Calculated properties

parallel bilayer of BN with its upper layer shifted 1/6 of the cell's long diagonal from Ab Ab stacking, at +1% biaxial strain, sites lettered from the bottom, anions in capitals, Ab Bc is at 1/3; r²SCAN+rVV10 (remark: not checked against measurements); energy relative to Ab Bc stacking 16.15 meV per unit cell; vdW gap d_vdW (atomic plane to atomic plane) 3.444 Å; potential step (top vacuum minus bottom vacuum) 28.5 mV